First-principles data

Compound, Space group, Theory, Result
BaMgAg, P-62m, r²SCAN, interband ε2 (3 eV) 6.1; interband ε2 (5 eV) 2.8
Y2VNi9, "P4/mmm, tetragonal", r²SCAN, interband ε2 (0.5 eV) 14; interband ε2 (0.75 eV) 30; interband ε2 (1 eV) 41; interband ε2 (1.25 eV) 51; interband ε2 (1.5 eV) 41; interband ε2 (2 eV) 35
YRuPd2Ga4, "R-3m, rhombohedral", r²SCAN, interband ε2 (0.5 eV) 25; interband ε2 (0.75 eV) 28; interband ε2 (1 eV) 30; interband ε2 (1.25 eV) 20; interband ε2 (1.5 eV) 21; interband ε2 (2 eV) 18
Mg2Ni3Ge2, "R3m, rhombohedral", r²SCAN, interband ε2 (3 eV) 8.6; interband ε2 (5 eV) 6.4
HfZr3CN3, "Pm-3m, cubic", r²SCAN, interband ε2 (3 eV) 2.4; interband ε2 (5 eV) 7.0
Mg3Pd4Zn4, I4/mmm, r²SCAN, interband ε2 (0.5 eV) 71; interband ε2 (0.75 eV) 43; interband ε2 (1 eV) 33; interband ε2 (1.25 eV) 24; interband ε2 (1.5 eV) 12; interband ε2 (2 eV) 6.0
AlB2-type TbB2, -, r²SCAN, interband ε2 (0.5 eV) 0.02; interband ε2 (0.75 eV) 0.20; interband ε2 (1 eV) 0.84; interband ε2 (1.25 eV) 3.4; interband ε2 (1.5 eV) 6.5; interband ε2 (2 eV) 7.1
HfNiGe, "Pnma, orthorhombic", r²SCAN, interband ε2 (0.5 eV) 22; interband ε2 (0.75 eV) 36; interband ε2 (1 eV) 38; interband ε2 (1.25 eV) 34; interband ε2 (1.5 eV) 26; interband ε2 (2 eV) 21
ZrTiRu, "Imma, orthorhombic", r²SCAN, interband ε2 (3 eV) 21; interband ε2 (5 eV) 12
Sc3In2Te6, "C2/m, monoclinic", r2SCAN+rVV10, interband ε2 (0.5 eV) 3.4; interband ε2 (0.75 eV) 3.1; interband ε2 (1 eV) 2.5; interband ε2 (1.25 eV) 4.5; interband ε2 (1.5 eV) 4.0; interband ε2 (2 eV) 10
SrPd3Ga5, "Cmcm, orthorhombic", r²SCAN, interband ε2 (0.5 eV) 74; interband ε2 (0.75 eV) 66; interband ε2 (1 eV) 40; interband ε2 (1.25 eV) 30; interband ε2 (1.5 eV) 24; interband ε2 (2 eV) 14
Ca3Pd7Au2, "R-3m, rhombohedral", r²SCAN, interband ε2 (3 eV) 9.6; interband ε2 (5 eV) 4.9
Ti2AlSi2, "P4/mbm, tetragonal", r²SCAN, interband ε2 (3 eV) 16; interband ε2 (5 eV) 12
NbAu4Zn, "P4/mmm, tetragonal", r²SCAN, interband ε2 (0.5 eV) 82; interband ε2 (0.75 eV) 45; interband ε2 (1 eV) 40; interband ε2 (1.25 eV) 31; interband ε2 (1.5 eV) 18; interband ε2 (2 eV) 11
Ti5MoIr4, "P4/mmm, tetragonal", r²SCAN, interband ε2 (0.5 eV) 68; interband ε2 (0.75 eV) 43; interband ε2 (1 eV) 37; interband ε2 (1.25 eV) 34; interband ε2 (1.5 eV) 28; interband ε2 (2 eV) 24
SrCu3Au2, "P6/mmm, hexagonal", r²SCAN, interband ε2 (0.5 eV) 76; interband ε2 (0.75 eV) 31; interband ε2 (1 eV) 17; interband ε2 (1.25 eV) 17; interband ε2 (1.5 eV) 14; interband ε2 (2 eV) 9.1
Hf15In4Al, P4/mmm, r²SCAN, interband ε2 (3 eV) 14; interband ε2 (5 eV) 7.5
TaNb6, I4/mmm, r²SCAN, interband ε2 (0.5 eV) 17; interband ε2 (0.75 eV) 7.4; interband ε2 (1 eV) 7.8; interband ε2 (1.25 eV) 10; interband ε2 (1.5 eV) 12; interband ε2 (2 eV) 15
Ti4Mn3Ga, Pmmm, r²SCAN, interband ε2 (3 eV) 18; interband ε2 (5 eV) 9.9
Y2Pd2Cu, "Immm, orthorhombic", r²SCAN, interband ε2 (0.5 eV) 68; interband ε2 (0.75 eV) 63; interband ε2 (1 eV) 34; interband ε2 (1.25 eV) 20; interband ε2 (1.5 eV) 17; interband ε2 (2 eV) 14
Ti3NbGa2, P4/mmm, r²SCAN, interband ε2 (3 eV) 16; interband ε2 (5 eV) 12
Sc3Mg3PdGe2, P-62m, r²SCAN, interband ε2 (0.5 eV) 21; interband ε2 (0.75 eV) 34; interband ε2 (1 eV) 34; interband ε2 (1.25 eV) 22; interband ε2 (1.5 eV) 23; interband ε2 (2 eV) 18
Mg3Rh4Sn, "P4/mmm, tetragonal", r²SCAN, interband ε2 (3 eV) 9.9; interband ε2 (5 eV) 7.5
La4SbAsTe2, "P2/m, monoclinic", r2SCAN+rVV10, interband ε2 (0.5 eV) 10; interband ε2 (0.75 eV) 4.8; interband ε2 (1 eV) 1.9; interband ε2 (1.25 eV) 0.98; interband ε2 (1.5 eV) 0.92; interband ε2 (2 eV) 3.8
La6IrPt5, "C2/m, monoclinic", r²SCAN, interband ε2 (3 eV) 16; interband ε2 (5 eV) 9.2
Ru2PtGa3, Cmmm, r²SCAN, interband ε2 (0.5 eV) 27; interband ε2 (0.75 eV) 23; interband ε2 (1 eV) 21; interband ε2 (1.25 eV) 16; interband ε2 (1.5 eV) 15; interband ε2 (2 eV) 17
Sr3Ni6Sb4As2, "Immm, orthorhombic", r²SCAN, interband ε2 (3 eV) 8.3; interband ε2 (5 eV) 7.2
Ni2ZnIn2, "P-3m1, trigonal", r²SCAN, interband ε2 (3 eV) 14; interband ε2 (5 eV) 8.3
FeCoIr, "I4mm, tetragonal", r²SCAN, interband ε2 (3 eV) 21; interband ε2 (5 eV) 7.7
Ag3AuZn3, Cmmm, r²SCAN, interband ε2 (0.5 eV) 129; interband ε2 (0.75 eV) 83; interband ε2 (1 eV) 47; interband ε2 (1.25 eV) 29; interband ε2 (1.5 eV) 21; interband ε2 (2 eV) 11
6R-CaGe2, R-3m, r²SCAN, interband ε2 (0.5 eV) 0.71; interband ε2 (0.75 eV) 2.0; interband ε2 (1 eV) 3.5; interband ε2 (1.25 eV) 4.9; interband ε2 (1.5 eV) 8.0; interband ε2 (2 eV) 13
Pd4Au3Sb, "I4/mmm, tetragonal", r²SCAN, interband ε2 (0.5 eV) 45; interband ε2 (0.75 eV) 50; interband ε2 (1 eV) 31; interband ε2 (1.25 eV) 28; interband ε2 (1.5 eV) 22; interband ε2 (2 eV) 17